Simulation summary

KFeSe2 (C2/c), +0.75% biaxial strain in the (001) plane / AM05 / largest spin moment on one atom 2.970 μB [experimental value: unstrained KFeSe2 (C2/c): ordered moment 3 μB (for Fe, moment perpendicular to chain)]
Sr2ScFe3O9 (P-3m1), on the lattice of Sr2LaFe3O9 / DFT-HSE06 / largest spin moment on one atom 3.977 μB